{"formula": "α-cristobalite SiO2(101) surface with 4.9 single silanol groups per nm²", "case": "band of the symmetric C-H stretch of CH2 bonded to C and Mo (one mode per cell) at the reacting site after the step O-MoCl4* + AlEt3 → O-MoEtCl3* + AlEt2Cl (earlier: MoCl5 binds at O-H and loses Cl as HCl), lateral cell size 1.6 nm²", "xc": "rev-vdW-DF2", "remark": "not checked against measurements; the product may have lower forms", "infrared intensity (per cell, field normal to the surface) [km/mol]": 1.3}